Simulation summary

Q: What does PBEsol give for grain boundary diffusion of Mo along the Σ5 (210)[001] symmetric tilt grain boundary in fcc Ir (remark: the same calculation in r2SCAN missed its lab check)?
A: The segregation energy from its most stable site in bulk Ir (negative if bound) is -0.10 eV.